Within r2SCAN with HSE06 band edges, an Ir2Si/Si (001) Schottky contact, with Ga segregated at the interface (remark: this method failed its lab check) is found to have a Schottky barrier to the conduction band of 0.65 eV and a Schottky barrier to the valence band of 0.47 eV.
a film of orthorhombic ZrSi (010) on orthorhombic Ag2SiO3 (001) was studied in r2SCAN+rVV10 (remark: this method failed a lab check: work of separation), where its work of separation (WoS) equals 2.09 J/m^2.
Within r2SCAN meta-GGA, amorphous Tm0.9Ba0.1O1.45 on 4H-SiC (remark: a learned potential made the glass) is found to have a density of the dielectric of 8.565 g/cm3 and a relative permittivity of the insulating film at optical frequencies of 3.735.
a film of tetragonal Pd4Se (001) on cubic LaSb (100) was studied in r2SCAN+rVV10, where its work of separation (WoS) equals 2.39 J/m^2, its closest atomic contact across the interface equals 2.53 angstrom and its Φ(Pd4Se) − Φ(LaSb) equals 0.84 eV.
Within r2SCAN+rVV10 with HSE06 band edges, the rhombohedral RbLuS2 (0001)/orthorhombic SrZnO2 (001) heterojunction is found to have a ΔEv (RbLuS2 relative to SrZnO2) of 3.30 eV and a ΔEc (RbLuS2 relative to SrZnO2) of 2.68 eV.
Pmc21 ScAlN2(010) [wurtzite (10-10)] on Fm-3m PbSe(100) was studied in r2SCAN+rVV10 with HSE06 band edges, where its ΔEv (ScAlN2 relative to PbSe) equals -1.26 eV.
a film of trigonal NiTe2 (0001) on TiO2 (101) (I41/amd) was studied in r2SCAN+rVV10 (remark: this method failed a lab check: work of separation), where its work of separation (WoS) equals 0.32 J/m^2.
Within r2SCAN with HSE06 band edges, ScNi2 on Si(111) (remark: this method failed its lab check) is found to have a Schottky barrier to the conduction band of 0.36 eV and a Schottky barrier to the valence band of 0.76 eV.
Within r2SCAN+rVV10, Fm-3m Al(111) on I4/mcm Mo5Si3(110) is found to have a work of separation (WoS) of 3.46 J/m^2, a closest atomic contact across the interface of 2.58 angstrom and a Φ(Al) − Φ(Mo5Si3) of -0.52 eV.
a-HfO2 with a Tc3Pt overlayer was studied in r2SCAN meta-GGA (remark: a learned potential made the glass; this method failed a lab check: effective work function on HfO₂), where its eWF equals 4.315 eV.
Within r2SCAN+rVV10, a film of rhombohedral LaCuO3 (01-12) on monoclinic InGa3N4 (010) [wurtzite (11-20)] is found to have a closest atomic contact across the interface of 1.86 angstrom and an interfacial dipole shift of 0.81 eV.
CuS2 on Si(001) was studied in r2SCAN meta-GGA, where its interfacial energy γ equals -0.22 J/m^2.